| Compound | Case | Method | Remark | Result |
|---|---|---|---|---|
| a-Sn-Zn-O (Sn:Zn = 1:1) containing an H_i defect | mean over sites | r2SCAN + transition-state theory | a learned potential made the glass; not checked against measurements | log10 of the proton hop rate (s⁻¹) to another O, lowest-barrier hop, charge state +1, 100 °C 5.7; log10 of the proton hop rate (s⁻¹) to another O, lowest-barrier hop, charge state +1, 250 °C 7.8; log10 of the proton hop rate (s⁻¹) to another O, lowest-barrier hop, charge state +1, 400 °C 9.0 |
| a-Ga-Zn-O (Ga:Zn = 5:1) containing an H_i defect | mean over sites | DD-PBE0 + transition-state theory with r2SCAN prefactors | a learned potential made the glass; not checked against measurements | common logarithm of the jump frequency in s⁻¹, lowest-barrier step from H on a metal to a hydroxyl group, charge -1, 250 °C 0.9 |
| interstitial Cl in amorphous In-Ga-Zn oxide (In:Ga:Zn = 1:1:4) | mean over sites | HISS + transition-state theory with r2SCAN prefactors | a learned potential made the glass; not checked against measurements; a lower hop is often missed; one hop doesn't show how mobile it is | log10 of the Cl hopping rate in s⁻¹ over the lowest barrier, charge state -1, at 100 °C -10.0; log10 of the Cl hopping rate in s⁻¹ over the lowest barrier, charge state -1, at 250 °C -3.6; log10 of the Cl hopping rate in s⁻¹ over the lowest barrier, charge state -1, at 400 °C -0.1 |
| an O vacancy in amorphous SnO2 | mean over sites | DD-PBE0 + transition-state theory with r2SCAN prefactors | a learned potential made the glass; not checked against measurements; leaves out hops that are too fast for the theory, which lowers the mean | log10 of the vacancy jump rate in Hz at 100 °C, lowest-barrier jump, charge state +2 2.0; log10 of the vacancy jump rate in Hz at 250 °C, lowest-barrier jump, charge state +2 5.1; log10 of the vacancy jump rate in Hz at 400 °C, lowest-barrier jump, charge state +2 6.9 |
| an interstitial N2 molecule in amorphous In-Ga oxide (In:Ga = 1:2) | mean over sites beside voids | HSE06 (relaxed in HSE06) + transition-state theory with r2SCAN prefactors | a learned potential made the glass; not checked against measurements; a lower hop is often missed; one hop doesn't show how mobile it is | log10 of the hop frequency (s⁻¹) of N2 over its lowest migration barrier at 100 °C, q = 0 -10.2; log10 of the hop frequency (s⁻¹) of N2 over its lowest migration barrier at 250 °C, q = 0 -3.6; log10 of the hop frequency (s⁻¹) of N2 over its lowest migration barrier at 400 °C, q = 0 0.1 |
| interstitial H in amorphous In-Sc oxide (In:Sc = 5:1) | mean over sites | r2SCAN + transition-state theory | a learned potential made the glass; not checked against measurements; only 4 of 12 sites gave a value; in r2SCAN it would probably ionise first at most sites | common logarithm of the jump frequency in s⁻¹, lowest-barrier step from H on a metal to a hydroxyl group, charge -1, 100 °C 0.2; common logarithm of the jump frequency in s⁻¹, lowest-barrier step from H on a metal to a hydroxyl group, charge -1, 250 °C 4.0; common logarithm of the jump frequency in s⁻¹, lowest-barrier step from H on a metal to a hydroxyl group, charge -1, 400 °C 6.1 |
| substitutional F at the O site in low-density amorphous InGaZnO4 (ρ = 5.24 g/cm³) | mean over sites | HISS + transition-state theory with r2SCAN prefactors | a learned potential made the glass; not checked against measurements; a lower hop is often missed; one hop doesn't show how mobile it is | log10 of the F hopping rate in s⁻¹ over the lowest barrier, charge state +1, at 100 °C -5.7; log10 of the F hopping rate in s⁻¹ over the lowest barrier, charge state +1, at 250 °C -0.3; log10 of the F hopping rate in s⁻¹ over the lowest barrier, charge state +1, at 400 °C 2.8 |
| O vacancy with one H inside, in amorphous InSbO (cation ratio In:Sb = 5:1) | mean over sites | DD-PBE0 + transition-state theory with r2SCAN prefactors | a learned potential made the glass; not checked against measurements; in r2SCAN it would probably ionise first at some sites | log10 hopping rate [s⁻¹], easiest (lowest-Ea) H hop among metals, charge +1, 100 °C -9.7; log10 hopping rate [s⁻¹], easiest (lowest-Ea) H hop among metals, charge +1, 250 °C -3.0; log10 hopping rate [s⁻¹], easiest (lowest-Ea) H hop among metals, charge +1, 400 °C 0.7 |
| interstitial N2 molecule in a-GaZnO with Ga:Zn = 2:1 | mean over sites beside voids | HSE06 + transition-state theory with r2SCAN prefactors | a learned potential made the glass; not checked against measurements; a lower hop is often missed; one hop doesn't show how mobile it is | log10 of the hop frequency (s⁻¹) of N2 over its lowest migration barrier at 100 °C, q = 0 -6.9; log10 of the hop frequency (s⁻¹) of N2 over its lowest migration barrier at 250 °C, q = 0 -1.4; log10 of the hop frequency (s⁻¹) of N2 over its lowest migration barrier at 400 °C, q = 0 1.6 |
| an O vacancy in amorphous Al-Sn-Zn oxide (Al:Sn:Zn = 1:2:4) | mean over sites | HSE06 + transition-state theory with r2SCAN prefactors | a learned potential made the glass; not checked against measurements | log10 of the vacancy jump rate in Hz at 100 °C, lowest-barrier jump, charge state +2 4.3; log10 of the vacancy jump rate in Hz at 250 °C, lowest-barrier jump, charge state +2 6.8; log10 of the vacancy jump rate in Hz at 400 °C, lowest-barrier jump, charge state +2 8.2 |
| interstitial H in amorphous In-Ga-Zn oxide (In:Ga:Zn = 5:1:6) | mean over sites | DD-PBE0 + transition-state theory with r2SCAN prefactors | a learned potential made the glass; not checked against measurements; leaves out hops that are too fast for the theory, which lowers the mean | log10 of the proton hop rate (s⁻¹) to another O, lowest-barrier hop, charge state +1, 400 °C 8.8 |
| interstitial O2 molecule in a-InGaO with In:Ga = 1:1 | mean over sites beside voids | DD-PBE0 + transition-state theory with r2SCAN prefactors | a learned potential made the glass; not checked against measurements; only 4 of 8 sites gave a value; it may sooner change its charge at most sites; a lower hop is often missed; one hop doesn't show how mobile it is | log10 of the hop frequency (s⁻¹) of O2 over its lowest migration barrier at 100 °C, q = 0 -23.3; log10 of the hop frequency (s⁻¹) of O2 over its lowest migration barrier at 250 °C, q = 0 -13.1; log10 of the hop frequency (s⁻¹) of O2 over its lowest migration barrier at 400 °C, q = 0 -7.5 |
| an O vacancy in amorphous In-Ga-Zn oxide (In:Ga:Zn = 1:3:6) | mean over sites | HISS + transition-state theory with r2SCAN prefactors | a learned potential made the glass; not checked against measurements | log10 of the vacancy jump rate in Hz at 100 °C, lowest-barrier jump, charge state +2 1.6; log10 of the vacancy jump rate in Hz at 250 °C, lowest-barrier jump, charge state +2 4.9; log10 of the vacancy jump rate in Hz at 400 °C, lowest-barrier jump, charge state +2 6.7 |
| V_OH defect (one H inside an O vacancy) in a-In-W-Zn-O with In:W:Zn = 3:1:2 | mean over sites | DD-PBE0 + transition-state theory with r2SCAN prefactors | a learned potential made the glass; not checked against measurements | log10 hopping rate [s⁻¹], easiest (lowest-Ea) H hop among metals, charge +1, 100 °C -4.9; log10 hopping rate [s⁻¹], easiest (lowest-Ea) H hop among metals, charge +1, 250 °C 0.1; log10 hopping rate [s⁻¹], easiest (lowest-Ea) H hop among metals, charge +1, 400 °C 2.8 |
| an O vacancy holding one H in amorphous Sn-Zn oxide (Sn:Zn = 1:2) | mean over sites | HISS + transition-state theory with r2SCAN prefactors | a learned potential made the glass; not checked against measurements | log10 hopping rate [s⁻¹], easiest (lowest-Ea) H hop among metals, charge +1, 100 °C -12.0; log10 hopping rate [s⁻¹], easiest (lowest-Ea) H hop among metals, charge +1, 250 °C -4.7; log10 hopping rate [s⁻¹], easiest (lowest-Ea) H hop among metals, charge +1, 400 °C -0.7 |
| O-vacancy defect in a-In-Ga-Zn-O of metal composition In:Ga:Zn = 2:1:3 (atomic) | mean over sites | DD-PBE0 + transition-state theory with r2SCAN prefactors | a learned potential made the glass; not checked against measurements; leaves out hops that are too fast for the theory, which lowers the mean | log10 of the vacancy jump rate in Hz at 400 °C, lowest-barrier jump, charge state +2 8.1 |